DFT results

At the r2SCAN+rVV10 level, the reaction Si-H* + AlH3(NMe3) → Si-AlH2(NMe3)* + H2 (ligand exchange on a hydrogen-ended surface) on dimerized silicon (100)-(2×1) with one Si–H bond per dimer atom (slab area 1.18 nm² per cell) (remark: its k-points omit Γ, so the gap may be too wide) shows an energy of the slab's highest occupied state with respect to vacuum prior to reaction of -5.25 eV, a slab LUMO energy relative to vacuum before the reaction step of -3.56 eV and an ε_HOMO of the product slab relative to the vacuum level after removal of any volatile product of -4.26 eV.

According to transition-state theory with Eckart tunneling on PBE0-D3(BJ)//ωB97X-D3(BJ), the gas-phase ligand exchange BBr3 + SiH2I2 → BBr2I + SiH2BrI (remark: not checked against measurements) has a log₁₀ of the rate coefficient in cm³ molecule⁻¹ s⁻¹ at 100 °C in the high-pressure limit of -29.0, a log₁₀ of the rate coefficient in cm³ molecule⁻¹ s⁻¹ at 200 °C in the high-pressure limit of -26.1, a log₁₀ of the rate coefficient in cm³ molecule⁻¹ s⁻¹ at 300 °C in the high-pressure limit of -24.2 and a log₁₀ of the rate coefficient in cm³ molecule⁻¹ s⁻¹ at 400 °C in the high-pressure limit of -22.8.

At the DFT (LDA) level, ZrO2 (orthorhombic, Pca21, polar) with 3.12% of the anions replaced by Se (zero external stress, Zr32O62Se2 periodic cell, one domain, index 1 for the long axis and 3 for the polar axis, pointing along P relative to fluorite) (remark: not checked against measurements) shows a piezoelectric strain coefficient d33 of -6.1 pm/V, a piezoelectric strain coefficient d31 of 5.1 pm/V, a piezoelectric strain coefficient d32 of -9.7 pm/V, a piezoelectric strain coefficient d15 of -2.4 pm/V, a piezoelectric strain coefficient d24 of 14.3 pm/V and a thin-film piezoelectric coefficient d33,f along c, substrate-clamped of -7.68 pm/V.

According to rev-vdW-DF2, the elementary step CH3C(CH)O* + * → CH3CCH* + O* on Ir(100) has a transition-state C–O bond length for the bond being broken of 1.92 Å, an absolute value of the transition-state imaginary frequency, frozen slab of 381 cm⁻¹, a net QTAIM charge on the adsorbate in the transition state of -0.82 e and a ZPE correction to E_a,fwd of -0.08 eV.

According to DD-PBE0 on HSE06 geometries, a fluorine–hafnium defect pair (F(O)–Hf(Y)) in cubic Y2O3 (space group Ia-3) (charge -2, spin 1, on the Y site with 6 O at a mean 2.28 Å, about C1 symmetry, nucleus: Y with 5 O at 2.23 to 2.38 Å, with the most spin) has an atomic spin population (Voronoi partitioning) of 0.210 electrons.

At the r2SCAN on HSE06 geometries level, Zn on Si's site in zinc-blende SiGe (space group F-43m) (an ordered alloy, charge 0, spin 1, about C3v symmetry, nucleus: Ge with 1 Zn at 2.37 Å and 3 Si at 2.39 Å, 3.99 Å from the atom with the most spin) (remark: probably depends on the cell's size) shows an atomic spin population (Voronoi partitioning) of 0.013 electrons.

According to LAK on r2SCAN geometries, a Zn atom (bonded to 5 O; 2.41 Å from the defect) at an O vacancy (charge +2; the missing O was bonded to 1 In, 2 Ga and 1 Zn; nearest metals Zn at 2.4 Å, Ga at 2.5 Å, In at 2.8 Å, Ga at 2.9 Å and Ga at 3.5 Å) in amorphous In-Ga-Zn oxide (In:Ga:Zn = 3:2:1) (remark: such values missed their lab check; a learned potential made the glass) has a ⁶⁷Zn NMR quadrupolar coupling parameter C_Q of 25.2 MHz.

According to DFT-r2SCAN, hydrogen interstitial at a perfect basal screw dislocation with b = 1/3⟨11-20⟩ in GaN (space group P6_3mc) (Burgers vector 1/3⟨11-20⟩, line along ⟨11-20⟩, core structure: shuffle set, in the middle of a six-membered ring, one defect per 12.7 Å of line) (remark: this method missed its lab check in Si) has a segregation energy to the dislocation with E_F at VBM + 0.16 eV, sign chosen so that positive means attraction of 1.55 eV and a segregation energy to the dislocation with E_F at VBM + 2.15 eV, sign chosen so that positive means attraction of 2.00 eV.

At the DFT-PBEsol level, Pca2₁ HfO2 with 6.25% Al on cation sites and 3.12% H on anion sites (zero stress, one Hf30Al2O62H2 special quasirandom structure (SQS)) (remark: not checked against measurements) shows a calculated energy band gap (counting any defect levels) of 4.1 eV.

At the r2SCAN+rVV10 level, the HfSSe-over-HfSe2 heterostructure (S-Hf-Se upward) with a top-layer displacement of 5/6 along the long cell diagonal relative to AbC CbA stacking (stacking written bottom to top (capitals = anions), both layers on one strained lattice, AbC AcB at 1/3) (remark: not checked against measurements) shows a ΔE vs. AbC AcB stacking of 38.50 meV per unit cell, a vertical separation between the closest atomic planes of neighboring layers of 3.441 Å and a Δφ (electrostatic potential in vacuum, above minus below) of -73.6 mV.

At the dielectric-dependent r2SCAN hybrid on r2SCAN geometries level, the Ga vacancy at the Ga core of the 90° Shockley partial in GaSb (space group F-43m) (Burgers vector 1/6⟨112⟩, line along ⟨110⟩, glide plane (111), core structure: glide set, with the double-period reconstruction, one defect per 17.3 Å of line) (remark: the same calculation in r2SCAN missed its lab check in Si; includes the potential of a charged line, which depends on the cell; an electronic state is unsure) shows a defect–dislocation binding energy at midgap E_F, q = +1 at the core and q = -3 in the bulk, positive for attraction of 0.99 eV.

According to harmonic transition-state theory on optB88-vdW//rev-vdW-DF2, the reaction SiH2I2* → SiHI2* + H* on Si-terminated tetragonal MoSi2(112) precovered with 2.4 (CH3)3CN per nm² (1.65 nm² cell) (remark: the same calculation in rev-vdW-DF2 missed its lab check on clean surfaces' barriers; the barrier may be too low, as DFT didn't follow the whole path) has a log10 k_fwd (s⁻¹) at 200 °C of 8.2, a log10 k_fwd (s⁻¹) at 300 °C of 9.1, a log10 k_fwd (s⁻¹) at 400 °C of 9.7, a log10 k_b (s⁻¹ per site, unit coverages) at 300 °C of 0.6 and a log10 of the reactive sticking probability at 300 °C, assuming no blocking by the layer of -3.1.

At the r2SCAN+rVV10//rev-vdW-DF2 level, the reaction HCl* → Cl* + H* on Si-terminated NbSi2(10-12) precovered with 13.7 O per nm² (1.53 nm² cell) (remark: the same calculation in rev-vdW-DF2 missed its lab check on clean surfaces' barriers; the surface itself rearranges; the layer rearranges into a lower form than its reference; the layer has a lower arrangement that the search missed; counts from the reactant's rearranged layer; the top may be too high, as its layer is in a higher form than the reactant's; may include a further rebuilding of the surface; a lower path, on which other bonds change too, may exist; no saddle, as the path falls straight to the products) shows an E_max(proposed path) − E(separately adsorbed products) of 2.69 eV.

At the ωB97M-V/C-PCM//B3LYP-D4 level, the aqueous cleavage of the Si-Si bond of SiH(OH)-SiH2 in the ring SiH(OH)(SiH2)5 (a cluster model of amorphous silicon) by OH⁻ (3 further explicit waters, etchant at 1 mol/L, associative path) (remark: this method missed its lab check; the change with temperature is unreliable) shows a log10 of the Eyring rate constant per bond (s⁻¹) at 80 °C and 1 M etchant of 5.7.

At the HSE06 ΔSCF on r2SCAN+rVV10 geometries level, a C atom (in C2H6N; bonded to 3 H and N; one of 2 alike) of the adsorbed product of the step Ti(NMe2)4 → Ti(NMe2)3* + NMe2* on clean (110)-oriented GaAs surface (coverage 0.74 × 10¹⁴ cm⁻²) (remark: not checked against measurements; the product may have lower forms) shows a C 1s core-level shift vs. C bonded to 3 H and N in gas-phase Ti(NMe2)4, averaged over 8 such atoms of -0.85 eV.

At the harmonic transition-state theory on RPBE//rev-vdW-DF2 level, the dissociation of adsorbed SiI3OCH3 into adsorbed CH3O and SiI3 on Si-terminated ZrSi2(021) (lattice parameters c < a < b) (remark: the path may rise further; only an estimate, as no saddle converged; further bonds break past the saddle; the reactant is unbound in this method, so this means little) shows a log10 k_fwd (s⁻¹) at 200 °C of 8.6, a log10 k_fwd (s⁻¹) at 300 °C of 9.2 and a log10 k_fwd (s⁻¹) at 400 °C of 9.6.

According to HSE06 ΔSCF on r2SCAN+rVV10 geometries, a C atom (in C3H9O4Si; bonded to 3 H and C) of the adsorbed product of the step O-SiHMe(OEt)* + O3 → O-SiH(OEt)(OOOMe)* (earlier: SiHMe(OEt)2 binds at O-H and loses OEt as EtOH) on α-cristobalite SiO2 (101) with silanol number α_OH = 4.9 nm⁻² (single silanols) (coverage 0.61 × 10¹⁴ cm⁻²) (remark: its lab check passed, but had no case like this; the product may have lower forms) has a C 1s BE (vs. E_vac of the adsorbate-free surface, one-point calibration to experiment) of 290.49 eV.

At the DFT-HSE06 level, Cl on C's site next to vanadium (V, which isn't a vacancy) on Si's site in 4H-SiC (space group P63mc) (4H polytype, charge +1, spin 3/2, on the quasi-cubic site of C and the quasi-cubic site of Si, about Cs symmetry, nucleus: Si with 4 C at 1.85 to 1.93 Å, 2.7 Å from the atom with the most spin, mean of 2 alike) (remark: the isotropic part lacks core polarization) shows a ²⁹Si HFC A_xx (principal value of smallest magnitude) of -11.3 MHz, an intermediate-magnitude principal value of the ²⁹Si hyperfine tensor of -11.7 MHz and a ²⁹Si HF tensor principal value A_ii (largest in magnitude) of -13.2 MHz.

According to HISS, Ca on Al's site next to interstitial H in wurtzite AlN (space group P63mc) (net spin 1 μB at charge -1 and 0 μB at charge -2) (remark: one charge is never the lowest (negative U); the pair isn't bound at some charges; such values missed their lab check) has an emission linewidth at 0 K for electron capture by the -1 charge state of 0.77 eV and an emission FWHM at 0 K for hole capture in charge state -2 of 0.65 eV.

According to PBE0-D3(BJ)//ωB97X-D3(BJ), the gas-phase protolysis NiCp(NO) + CH3OH → Ni(CH3O)(NO) + CpH (remark: the same calculation in ωB97M-V missed its lab check on transition metals' reaction enthalpies; spin-contaminated) has an enthalpy change of the reaction at 298 K of 117.1 kJ/mol.

According to r2SCAN+rVV10 on r2SCAN geometries, an Ge atom inserted into amorphous SiOCN containing 11% H (charge state +2, E_F at midgap, averaged over the lowest-energy site of each cell) (remark: not checked against measurements; the glass is a bond-switching model) has an incorporation energy with respect to bulk Ge of 3.66 eV and a solution energy with a gas-phase Ge atom as reference of -0.40 eV.

At the rev-vdW-DF2 level, a parallel bilayer of GaS midway between AbbA BccB and AbbA CaaC stacking (at +2% biaxial strain, sites lettered from the bottom, anions in capitals) (remark: not checked against measurements) shows a stacking energy relative to AbbA BccB of 15.06 meV per unit cell and a vertical separation between the closest atomic planes of neighboring layers of 3.217 Å.

At the r2SCAN ΔSCF level, a Ga atom (with a share of the trapped electrons; neighbours O at 1.85, 1.85 and 1.99 Å; nearest metal Ga at 2.41 Å; 1.76 Å from the defect) at an O vacancy with one H 2.2 Å away (charge -1; as H on metal; the missing O was bonded to 1 In and 2 Ga; the metals nearest to the vacant site are Ga at 1.0 Å, Ga at 1.8 Å, In at 2.7 Å, In at 3.0 Å and Zn at 3.4 Å) in non-crystalline In–Ga–Zn oxide with [In]:[Ga]:[Zn] = 2:1:1 (remark: not checked against measurements; a learned potential made the glass; metals trap two of the electrons, and in HSE06 such forms are almost never as stable as charge +1; without the cell's charged background, about 0.2 eV higher per unit of positive charge) shows a Ga 2p XPS binding energy shift vs. the mean over Ga atoms in the defect-free film of -0.55 eV.

According to DFT-r2SCAN, an O atom (bonded to 2 Ga and 1 Zn; 3.46 Å from the defect) at an O vacancy with one H 3.4 Å away (charge +1; as H on metal; the missing O was bonded to 2 Ga and 1 Zn; the metals nearest to the vacant site are Ga at 1.7 Å, Ga at 2.0 Å, Zn at 2.1 Å, Ga at 3.3 Å and Zn at 3.4 Å) in amorphous oxide of Ga and Zn in the atomic ratio 2:1 (remark: not checked against measurements; a learned potential made the glass; without the cell's charged background, about 0.2 eV higher per unit of positive charge; with the core hole its sign may differ) has a ΔE_B(O 1s, initial state) with respect to the pristine-film O average of 0.14 eV and an initial-state chemical shift of the O 1s XPS binding energy from the same atom's defect-free value of -0.13 eV.

At the ωB97X-D3(BJ) level, the reactant complex of the gas-phase ligand exchange RhF6 + SiCl4 → RhClF5 + SiCl3F (quartet) shows a ΔS(298 K, 1 bar) relative to separated reactants of -144.5 J/(mol K), a bond length d_F–Si of the additional bond between the two reacting species of 1.91 Å, a Mayer bond order of the additional F–Si bond between the two reactants of 0.54, a Hirshfeld fragment charge (first reactant) of -0.08 e and a net spin population on the first reactant fragment of 1.99.

According to DD-PBE0 on HSE06 geometries, a gallium–hafnium defect pair (Ga(Al)–Hf(Al)) in theta-Al2O3 (charge 0, spin 1/2, on the Al site with 4 O at a mean 1.77 Å and the Al site with 6 O at a mean 1.93 Å, about C1 symmetry, nucleus: Al with 6 O at 1.80 to 2.01 Å, 4.42 Å from the atom with the most spin) (remark: this charge is never the stable one; the isotropic part lacks core polarization) has an isotropic component of the aluminum-27 hyperfine interaction of 30.3 MHz and a ²⁷Al anisotropic hyperfine constant b (A∥ = a + 2b) of 1.78 MHz.

According to r2SCAN+rVV10 + harmonic transition-state theory on rescaled r2SCAN geometries and vibrations, nitrogen interstitial migration in Ti2AlC (space group P6_3/mmc) ((001) in-plane, fastest direction overall, N2 gas at 1 bar, extrapolated from infinite dilution assuming no compound forms) (remark: not checked against measurements; reaching this path from the most stable site may cost more; beyond the dilute limit, so only a formal value) has a log10 permeability in atoms/(m·s) at 100 °C of 20.3, a log10 permeability in atoms/(m·s) at 400 °C of 19.4 and a log10 permeability in atoms/(m·s) at 800 °C of 19.0.

According to DFT-r2SCAN, an O atom (bonded to 2 Ga and 2 Zn; 3.69 Å from the defect) at an O vacancy holding one H (charge -1; as H on metal; the missing O was bonded to 1 Ga and 2 Zn; nearest metals Zn at 1.4 Å, Ga at 1.6 Å, Zn at 2.3 Å, Zn at 3.2 Å and Zn at 3.3 Å) in amorphous Ga-Zn oxide (Ga:Zn = 1:2) (remark: not checked against measurements; a learned potential made the glass; metals trap two of the electrons, and in HSE06 such forms are almost never as stable as charge +1; without the cell's charged background, about 0.2 eV higher per unit of positive charge; with the core hole its sign may differ) has a ΔE_B(O 1s, initial state) with respect to the pristine-film O average of 0.21 eV and an initial-state chemical shift of the O 1s XPS binding energy from the same atom's defect-free value of -0.01 eV.

According to r2SCAN + transition-state theory with a kT/h prefactor, a C dangling bond (backed by three Si) near the interface of SiO2 on the polar faces of 4H-SiC (model 3) (0.7 Å into the 4H-SiC from interface 2, the C face, (000-1), of 4H-SiC against SiO2, total charge +1, reaction: C-H → bare C + H in a nearby bond) (remark: one path at one site in one model; the bonds that change differ from those named; the products have a lower arrangement; the same calculation in HSE06 missed its lab check) has a log10 of the ZPE-corrected reverse rate constant in s⁻¹ at 125 °C of 5.2 and a log10 of the ZPE-corrected reverse rate constant in s⁻¹ at 400 °C of 8.6.

According to HSE06 ΔSCF on r2SCAN geometries, substitutional sodium on the strontium site (Na(Sr)) in antiferrodistortive SrTiO3 (charge -1, atom: Sr with 12 O at 2.65 to 2.88 Å, 3.9 Å from the defect) (remark: such values missed their lab check, which had only other elements) has a Sr 3d core-level shift (CLS) referenced to the ideal bulk crystal of 0.05 eV.

According to DFT-r2SCAN, an In atom (bonded to 6 O; 3.69 Å from the defect) at interstitial H (charge -1; as H on metal; nearest metals Zn at 1.7 Å, In at 1.9 Å, Zn at 2.8 Å, Zn at 3.0 Å and Zn at 3.4 Å) in amorphous oxide of In and Zn in the atomic ratio 2:1 (remark: not checked against measurements; a learned potential made the glass; usually not the lowest form at this charge; includes a lasting rearrangement of the glass; without the cell's charged background, about 0.2 eV higher per unit of positive charge; with the core hole its sign may differ) has a ΔE_B(In 1s, initial state) with respect to the pristine-film In average of -0.42 eV and an initial-state chemical shift of the In 1s XPS binding energy from the same atom's defect-free value of -0.02 eV.

At the r2SCAN ΔSCF on r2SCAN+rVV10 geometries level, a C atom (in C5H16NSi, which has no bond to the surface; bonded to 3 H and Si; one of 3 alike) of reacted SiMe3(NMe2) (turned into C5H16NSi (with H from the slab, with no bond to the surface)) on a-Ta2O5 (4.7 OH/nm²) (coverage 0.79 × 10¹⁴ cm⁻²) (remark: its lab check passed, but had no case like this; one small patch, and a learned potential made the glass; the surface is metastable, as it has a lower form; other products may be lower) shows a C 1s BE (vs. E_vac of the adsorbate-free surface, one-point calibration to experiment) of 289.78 eV.